DFT results

Compound	Symmetry	Functional	Remark	Highest phonon at Γ with LO-TO splitting [cm⁻¹]
spinel ZnCo₂O₄	-	r²SCAN+rVV10	-	732
CdSiP₂	I4̄2d	r²SCAN+D3	-	512
V2GeC	P63/mmc	OFR2	the same as without the splitting, since it is a metal in OFR2	666
1T-VSe2	P-3m1	PBE+U	the same as without the splitting, since it is a metal in PBE+U	283